DFT results

Within r²SCAN+rVV10, wurtzite Al0.67Sc0.33N co-doped with Ca on 2.08% of cation sites and O on 2.08% of anion sites (zero stress, one Al31Sc16CaN47O special quasirandom structure (SQS), single-domain) (remark: not checked against measurements) is found to have an elastic stiffness coefficient c11 (Voigt notation) of 303 GPa, an elastic stiffness coefficient c12 (Voigt notation) of 150 GPa, an elastic stiffness coefficient c13 (Voigt notation) of 134 GPa, an elastic stiffness coefficient c33 (Voigt notation) of 195 GPa and an elastic stiffness coefficient c44 (Voigt notation) of 102 GPa.